crystal & space group & method & total magnetic moment per atom [Bohr magnetons per atom] \\
\hline
SrCaSn & Pnma & r2SCAN meta-GGA & 0.0 \\